We ran PBE on RhTi$_3$B$_4$ (space group Pmmm) and found that its atomic volume is 10.2 Å3/atom.
When Ca2Ga (space group Fm-3m) (no spin) is calculated with r2SCAN, the atomic volume is 32.8 Å3/atom.
We ran r2SCAN+rVV10 on half-Heusler BiPdY (space group F$\bar{4}$3m) and found that its atomic volume is 24.6 Å3/atom.
When KMo2F7 (space group I4/mmm) is calculated with r2SCAN+U, the atomic volume is 13.5 Å3/atom.